{"compound": "Mg2Al2S3Te2", "space_group": "P-3m1", "system": "at 4.5 GPa", "method": "rVV10", "computed band gap [eV]": 1.80}
{"compound": "Bi₂ClLuO₄", "space_group": "P4/mmm, #123", "system": "in the unit cell of SmBi₂O₄Cl", "method": "HSEsol", "computed lowest direct band-gap energy E_dir [eV]": 2.509}
{"compound": "Ti2S", "space_group": "P63/mmc", "system": "on the lattice of Zr2S", "method": "DFT-r2SCAN", "D(E) averaged from about 0.2 eV below to about 0.2 eV above E_F [states/eV per atom]": 0.933, "free-carrier plasma energy averaged over all directions [eV]": 1.999, "Drude ħω_p (ab-plane component) [eV]": 1.892, "c-axis Drude plasma frequency [eV]": 2.197, "directionally averaged resistivity–mean free path product [10⁻¹⁶ Ω m²]": 28.20, "resistivity–mean free path product in the basal plane [10⁻¹⁶ Ω m²]": 30.20}
{"compound": "Al₃N₄Sc", "space_group": "Amm2, #38", "system": "P = 2 GPa", "method": "DFT-r2SCAN", "a-axis length [Å]": 3.162, "length of lattice vector b [Å]": 6.368, "lattice constant c [Å]": 8.981, "density ρ [g/cc]": 3.341, "nearest-neighbor distance averaged over all atoms [Å]": 1.909, "minimum distance from N to its nearest neighbors [Å]": 1.865}